Computed values

Fe2 La4 Os1 Rh1 Si8 (#8), +1% biaxial strain in the (001) plane; DFT (r2SCAN); longest distance from Rh to its first shell of neighbours: 2.402 Å; strain normal to the (001) plane: -0.822 %
RuRhCo6 (Pmm2), +1% biaxial strain in the (001) plane; DFT (PBEsol); longest distance from Rh to its first shell of neighbours: 2.575 Å; strain normal to the (001) plane: -0.731 %
Hf1 P1 Rh1 (#62), -1.5% biaxial strain in the (001) plane; DFT (r2SCAN); longest distance from Rh to its first shell of neighbours: 3.052 Å; strain normal to the (001) plane: 1.196 %
In4 La1 Rh2 Y1 (#12), at 3 GPa; DFT (r2SCAN); longest distance from Rh to its first shell of neighbours: 3.206 Å; change in volume: -3.083 %
CeY3Rh4P4 (C2), -1% biaxial strain in the (001) plane; DFT (r2SCAN); longest distance from Rh to its first shell of neighbours: 2.345 Å; strain normal to the (001) plane: 1.169 %
Ca2 O6 Rh1 Zn1 (#12), at 5 GPa; DFT (r2SCAN); longest distance from Rh to its first shell of neighbours: 1.916 Å; change in volume: -3.099 %
Co4RhNiAl6 (Imm2); DFT (PBEsol); longest distance from Rh to its first shell of neighbours: 2.868 Å
Cu2 Rh5 (#71), +2.4% uniaxial strain along [001]; DFT (r2SCAN); longest distance from Rh to its first shell of neighbours: 2.734 Å; mean transverse strain: -0.768 %
Mn1 Ni2 Rh1 Se8 (#12), at 2 GPa; r2SCAN+rVV10 (remark: not the ground state); longest distance from Rh to its first shell of neighbours: 2.463 Å; change in volume: -3.618 %
Co2 Nb3 Rh1 (#8), at 3 GPa; DFT (r2SCAN); longest distance from Rh to its first shell of neighbours: 2.896 Å; change in volume: -1.323 %
Cr1 Rh2 Te4 (#12), -3% biaxial strain in the (100) plane; DFT (PBEsol); longest distance from Rh to its first shell of neighbours: 2.877 Å; strain normal to the (100) plane: 3.141 %
Rh1 V1 (#65); DFT (r2SCAN); longest distance from Rh to its first shell of neighbours: 2.905 Å
Cs3 F6 Rh1 (#12), +2% uniaxial strain along [010]; DFT (r2SCAN); longest distance from Rh to its first shell of neighbours: 1.995 Å; mean transverse strain: -0.727 %
Al3 Cu1 Rh4 (#47), at 3 GPa; DFT (r2SCAN); longest distance from Rh to its first shell of neighbours: 2.981 Å; change in volume: -1.353 %